crystal, case, method, remark, result
reaction TaH3Cp2* → TaH3(Cp)* + (Cp)* on N-terminated ε-TaN(10-11), -, harmonic transition-state theory on RPBE//rev-vdW-DF2, it probably has a faster way to split, "log10 of the backward rate constant in s⁻¹ (300 °C, per site at unit coverages) -5.9; log10 of the reaction probability per collision from the gas (300 °C) 0.0"
step in which adsorbed Al(CH3)2Cl2 and adsorbed RuCl(CO)3 react to give adsorbed Ru(CH3)Cl(CO)3 and adsorbed Al(CH3)Cl2 on Al/Ru-terminated RuAl(110), -, harmonic transition-state theory on RPBE//rev-vdW-DF2, "the barrier may be far too high, as the path may not begin at the reactant's lowest pose; the path may not begin at the reactant's pose", "log10 of the backward rate constant in s⁻¹ (300 °C, per site at unit coverages) -7.7"
elementary step SiH2I2* → SiH2I* + I* over Co/Si-terminated CoSi(100) with 20.5 Co adatoms per nm², supercell area of 1.17 nm², harmonic transition-state theory on optB88-vdW//rev-vdW-DF2, the same calculation in rev-vdW-DF2 missed its lab check on clean surfaces' barriers; an adsorbed state may be short-lived; further bonds break past the saddle, "log10 of the backward rate constant in s⁻¹ (300 °C, per site at unit coverages) -8.3"
reaction Ru(EtCp)2* + O* → Ru(cyclo[C(CHCH3)CHCHCHCH])(EtCp)* + OH* on Ru(0001), -, harmonic transition-state theory on rev-vdW-DF2, "this method missed its lab check on barriers; an adsorbate's ring lies on the surface, and has nearly left its metal; no saddle, and the path may rise further", "log10 of the backward rate constant in s⁻¹ (300 °C, per site at unit coverages) -10.5"
"SiCl4(ads) → SiCl3(ads) + Cl(ads) on Mo3Si(110) (Si termination, C precoverage 8.9 nm⁻²)", supercell area of 1.35 nm², harmonic transition-state theory on optB88-vdW//rev-vdW-DF2, the same calculation in rev-vdW-DF2 missed its lab check on clean surfaces' barriers; the surface itself rearranges; an adsorbed state may be short-lived; may include a further rebuilding of the surface; a lower path may have been missed, "log10 of the backward rate constant in s⁻¹ (300 °C, per site at unit coverages) -3.1"
reaction RhO(MeCp)* → Rh(MeCp)* + O* on Rh(211), -, harmonic transition-state theory on RPBE//rev-vdW-DF2, "an adsorbate's ring lies on the surface, and has nearly left its metal", "log10 of the backward rate constant in s⁻¹ (300 °C, per site at unit coverages) 6.5"
dissociation of WO2* into WO* and O* on the Si-terminated (112) surface of tetragonal WSi2 precovered with 16.9 Si/nm², supercell area of 1.24 nm², harmonic transition-state theory on optB88-vdW//rev-vdW-DF2, the same calculation in rev-vdW-DF2 missed its lab check on clean surfaces' barriers; the surface itself rearranges; the layer rearranges into a lower form than its reference; the layer has a lower arrangement that the search missed, "log10 of the backward rate constant in s⁻¹ (300 °C, per site at unit coverages) 3.4"
fragmentation of surface-bound Mo(HBr)(NH)Br3 into surface-bound Mo(NH)Br3 and HBr on the (001) face of beta-Mo2N terminated by molybdenum and nitrogen, -, harmonic transition-state theory on RPBE//rev-vdW-DF2, the program warned about an electronic state, "log10 of the backward rate constant in s⁻¹ (300 °C, per site at unit coverages) 4.3"
elementary step Si3H8* → SiH3SiH2SiH2* + H* on δ-phase Ni2Si(100) in the b < a < c axis setting (Ni termination) with Cl pre-adsorbed at 5.7 per nm², supercell area of 1.05 nm², harmonic transition-state theory on RPBE//rev-vdW-DF2, an adsorbate has partly split, "log10 of the backward rate constant in s⁻¹ (300 °C, per site at unit coverages) 4.0"
"SiH3Cl* → SiH2Cl* + H* on I-precovered, Si-terminated tetragonal MoSi2(112) (5.6 I/nm²)", supercell area of 1.24 nm², harmonic transition-state theory on optB88-vdW//rev-vdW-DF2, "the same calculation in rev-vdW-DF2 missed its lab check on clean surfaces' barriers; the surface itself rearranges; the layer rearranges into a higher form than its reference, and a lower one may exist; an adsorbed state may be short-lived; the search may have missed a lower arrangement of the layer", "log10 of the backward rate constant in s⁻¹ (300 °C, per site at unit coverages) 4.0"
surface reaction HCOOH_ads → COOH_ads + H_ads on Mo(321) with 7.2 × 10¹⁴ cm⁻² of preadsorbed Cl, supercell area of 1.11 nm², harmonic transition-state theory on optB88-vdW//rev-vdW-DF2, "the same calculation in rev-vdW-DF2 missed its lab check on clean surfaces' barriers; the barrier may be too high, as the path starts above the reactants' lowest state", "log10 of the backward rate constant in s⁻¹ (300 °C, per site at unit coverages) 2.6"
reaction SiH3Cl* → SiH3* + Cl* on Si-terminated MnP-type RhSi(011) (axes b < a < c) precovered with 4.4 PF3 per nm², supercell area of 1.58 nm², harmonic transition-state theory on RPBE//rev-vdW-DF2, -, "log10 of the backward rate constant in s⁻¹ (300 °C, per site at unit coverages) -3.2; log10 of the reaction probability per collision from the gas (300 °C, if the layer doesn't block it) -26.6"